DFT results

Crystal & Case & Method & Remark & Coverage-induced change in adsorption energy from the clean surface (positive if weaker) [eV] \\
\hline
AlH(CH3) adsorbed on Al/Ni-terminated NiAl(110) precovered with 2.4 (Cp) per nm² & 1.64 nm² cell & rev-vdW-DF2 & this method missed its lab check on clean surfaces; the search may have missed a lower arrangement of the layer; the clean surface's cell may differ in width & 0.00 \\
CHOH adsorbed on Ru(0001) precovered with 3.1 Me-amd per nm² & 1.59 nm² cell, Me-amd: N,N'-dimethylacetamidinate & optB88-vdW//rev-vdW-DF2 & the same calculation in rev-vdW-DF2 missed its lab check on clean surfaces; an adsorbed state may be short-lived; the clean surface's cell may differ in width & 0.30 \\
SiH$_{2}$I on the Ni-terminated (100) surface of δ-Ni$_{2}$Si (axes b < a < c) bearing 5.7 I atoms per nm² & simulation cell of 1.05 nm² in the surface plane & RPBE//rev-vdW-DF2 & the same calculation in rev-vdW-DF2 missed its lab check on clean surfaces; an adsorbed state may be short-lived; a pose with a barely broken bond is lower & 2.26 \\
SiH4 adsorbed on Si-terminated tetragonal WSi2(112) precovered with 14.5 O per nm² & 1.24 nm² cell & r2SCAN+rVV10//rev-vdW-DF2 & the same calculation in rev-vdW-DF2 missed its lab check on clean surfaces; the surface itself rearranges; the layer has a lower arrangement that the search missed; may include a further rebuilding of the surface; it binds differently on the clean surface & -0.15 \\